Simulation summary

Formula & System & Theory & Remark & Fermi-referenced W 4f7/2 XPS binding energy calibrated to a single measured peak [eV] & XPS chemical shift of W 4f7/2 from the substrate component [eV] \\
\hline
clean (110) surface of tungsten & surface W atom (bonded to 10 W, and to Mo of the adsorbate; 0.1 Å below the adsorbate-free surface's top heavy atom) beside intact adsorbed MoO2Cl2, coverage 0.88 × 10¹⁴ cm⁻² & RPBE ΔSCF on r2SCAN+rVV10 geometries & its lab check passed, but had no case like this; partly dissociated, with a bond stretched by over 18%; at best metastable, as a reacted form is lower & 30.79 & -0.61 \\